DFT results

Task: estimate the vdW-DF3-opt2 result for Ba2ZrGeO6 in P4/mmm (remark: doubtful).
Answer: hole conductivity effective mass (directional harmonic mean) 1.206 m_0

Task: estimate the r²SCAN+rVV10 result for Al5NbTi2 in Pmmm.
Answer: D(E) averaged from about 0.2 eV below to about 0.2 eV above EF 0.395 states/eV per atom

Task: estimate the DFT-r2SCAN result for Cu5Ru in R32.
Answer: ρ_calc 9.693 g cm⁻³, average distance from each atom to its closest neighbor 2.548 Å, cell parameter a 4.429 Å, unit-cell edge length c 12.67 Å and average of the 12 shortest interatomic distances from the Ru site 2.568 Å

Q: What does DFT-PBEsol give for Tl3La3Se2STe3 in Cm?
A: The K0 is 34 GPa.

Task: estimate the HSEsol result for CuAg2AsSe4 in I-4.
Answer: conduction-band effective mass 0.07 m_0

Q: What does DFT-r2SCAN give for CoPt2Cu in P4/mmm?
A: The E_form is -0.18 eV/atom.

Task: estimate the HSE12s result for CaScSb in P4/nmm.
Answer: D(E) averaged from about 0.2 eV below to about 0.2 eV above EF 0.427 states/eV per atom

Q: What does r²SCAN+rVV10 give for Zn2Pb3Se5 in R3m?
A: The E_form is -0.65 eV/atom.

Task: estimate the DFT-PBEsol result for CdThNAs in R-3m.
Answer: K0 98 GPa

Q: What does DFT-PBEsol give for wurtzite ZnTe in P63mc?
A: The highest zone-center phonon frequency of the computed cell is 186.2 cm^-1.

Task: estimate the mBEEF result for TiHf2Hg in P4/mmm.
Answer: computed bandgap energy 0.00 eV

Task: estimate the GFN1-xTB (tight binding) result for In6P5As in Pmm2 (remark: without LO-TO splitting).
Answer: highest phonon wavenumber at q = 0 (without LO–TO splitting) 348 cm^-1

Q: What does TASK give for Ga2SSe2 in Imm2?
A: The hole conductivity effective mass (directional harmonic mean) is 1.176 m_0.

Task: estimate the r²SCAN+D4 result for ordered K0.5Na0.5H2N in Pm.
Answer: mean clamped-ion dielectric constant 2.564 and long-wavelength index of refraction (isotropic average) 1.601

Q: What does vdW-DF-C09 give for 1T-PdSe2 (external pressure of 2 GPa)?
A: The computed bandgap energy is 0.00 eV.
When PdSe2 (distorted pyrite-type orthorhombic, Pbca) at ambient pressure is measured, the band gap is 0.4 eV.

Task: estimate the DFT (LDA) result for FeNbP in F-43m.
Answer: E_form -0.89 eV/atom